First-principles data

Within RPBE//rev-vdW-DF2, the decomposition of surface-bound CH2CHCHCH2O to surface-bound CH2CHCHCH2 and oxygen adatom on Ru(10-15) (remark: not checked against measurements) is found to have a reaction energy with each species adsorbed separately of -1.12 eV.